r2SCAN gives C interstitial at the asymmetric 22° (10 $\bar{9}$ $\bar{1}$ 7)/(5 $\bar{1}$1 6 7) grain boundary in hcp Ru (stability rank 96 (of 101 sites, from the most stable down) by ML interatomic potential, 0.84 solute atoms per nm² of area) (remark: not checked against measurements) an impurity segregation energy from the most stable site in the ruthenium bulk (negative if the impurity is bound) of 0.46 eV.